Calculated properties

Vacancy-mediated Ge self-diffusion in orthorhombic germanium monosulfide (ion charge: 2, path: the easiest that leads in all three directions) was studied in r2SCAN+rVV10 on a learned potential's paths, where its E_m (3D) equals 1.32 eV.
An Al-on-Ca antisite (AlCa) in titanite-type TaAlCaO₅ (in the growth that favours it most) was studied in r2SCAN with HSE06 band edges, where its midgap formation energy equals 0.78 eV.
Within r2SCAN, the (010) facet of Ir₂Sm₃Si₂ (space group Cmcm, orthorhombic) (terminated by 2 Sm over Ir) is found to have a direction-averaged surface stress (tensile positive) of 0.8 N/m.
Within r2SCAN, a pair made of Hf replacing Si and a native O interstitial (Hf_Si–Oᵢ) in alpha-quartz silicon dioxide (space group P3₂21, trigonal) is found to have a binding energy of the complex for (Hf_Si-Oᵢ)× from Hf_Si× + Oᵢ× (energy cost of separating the pair) of 0.38 eV, a binding energy of the complex for (Hf_Si-Oᵢ)′ from Hf_Si× + Oᵢ′ (energy cost of separating the pair) of 0.94 eV and a binding energy of the complex for (Hf_Si-Oᵢ)′′ from Hf_Si× + Oᵢ′′ (energy cost of separating the pair) of 1.15 eV.